First-principles data

| formula | system | functional | remark | result |
|---|---|---|---|---|
| (101) surface of α-cristobalite SiO2 with a single-silanol density of 4.9 nm⁻² | etch step (*CH2)2(*O)SiF + H2O(g) → (*CH2)2SiF(OH) + *OH (H2O breaking the Si-O back bond; CH2 in place of two of the site's O neighbours), 1.63 nm² surface cell | HSE06-D3(BJ)//r2SCAN+rVV10 with a ωB97M-V cluster correction | not checked against measurements | E_ads of the reactant (negative if bound) -0.65 eV; reaction energy from separated reactants to product 0.36 eV |
| hydroxylated α-Al2O3(0001), with 15.3 bridging OH per nm² | reaction O-SiH(NMe2)2* + H2O → O-SiH(NMe2)(OH)* + HNMe2 (co-reactant's ligand exchange; following O-H* + SiH(NMe2)3 → O-SiH(NMe2)2* + HNMe2; the grafted Si is bonded to one O of the surface), 1.37 nm² supercell | HSE06-D3(BJ)//r2SCAN+rVV10 | not checked against measurements | E_ads before reaction (negative = bound) -0.66 eV; ΔE_rxn (separated reactants → separated products) -0.64 eV; ΔE (separated reactants → adsorbed products, before desorption) -1.31 eV; desorption energy E_des of the gaseous product 0.67 eV |